DFT results

When Nb8C3N5 (Pmmm) is calculated with PET-MAD-S 1.6 (machine-learned potential), the cell volume per atom is 11.1 Å³ per atom. When trigonal trigermanium tetranitride (Ge3N4) (P31c) is calculated with PBEsol, the cell volume per atom is 12.5 Å³ per atom.